Simulation summary

- AlInPAs in Cm, no. 8: GW (G0W0 from r2SCAN) calculated E_g (direct) 1.983 eV
- Ni₃Mo in Pmmn, no. 59, under biaxial strain of +1.6% in the (001) plane: DFT (PBEsol) electronic density of states near the Fermi level (within about 0.2 eV) 0.845 states/eV per atom, strain energy 7.920 meV atom⁻¹, mean in-plane stress σ_∥ (positive = tensile) 6.761 GPa